DFT results

Crystal & Symmetry & System & Theory & Remark & Result \\
\hline
Y3AsBi2 & P-3m1 & - & PBEsol & without LO-TO splitting & highest phonon wavenumber at q = 0 (without LO–TO splitting) 183 1/cm \\
K2YBiS4 & P2/m & - & r2SCAN & - & average electronic part of the relative permittivity 5.472; orientationally averaged refractive index in the long-wavelength limit 2.339 \\
TaWSi2C4 & P3m1 & - & AM05 & - & volume per atom 11.7 Å3/atom \\
Sn2ZrSe6 & R-3 & -1.2% biaxial strain in the (0001) plane & r2SCAN+D3(BJ) & - & strain along the (0001) plane normal 0.870 % \\
Sr2IrCuN2 & Pmmm & - & r2SCAN & - & volume per atom 18.0 Å3/atom \\
ordered LaMn2Al1.5Ga0.5C & I4mm & - & MACE-MPA-0 (machine-learned potential) & - & bulk modulus B0 105 GPa \\
BaTiTa2O8 & P-3m1 & - & HSE06 & without LO-TO splitting & highest phonon wavenumber at q = 0 (without LO–TO splitting) 1000 1/cm \\
GeSnO & P3m1 & - & rVV10 & - & volume per atom 20.0 Å3/atom \\